Within PBEsol with spin-orbit coupling in second variation, Co3Hf [R-3m, #166] is found to have an orbital moment of the most magnetic atom in PBEsol of 0.12 μB.